Simulation summary

With r2SCAN+U, we obtain for Li8CoO6 [P6_3cm, no. 185] a principal EFG component Vzz at the Co site of 4.16 ×10²¹ V/m², an asymmetry parameter of the electric field gradient at Co of 0.00, a size of the Co NMR quadrupolar coupling CQ of 42.3 MHz and a highest nuclear quadrupole resonance frequency of cobalt of 9.06 MHz.
Calculations on NiAgZn6 [P4/mmm] with DFT (r2SCAN) yield a reflectivity (450 nm) of 65 %, a reflectivity (550 nm) of 67 %, a reflectivity (633 nm) of 67 % and a reflectivity (650 nm) of 67 %.